Task: estimate the DFT-r2SCAN result for Ti₅Al₂C₃ [R3̄m].
Answer: bulk modulus K 159 GPa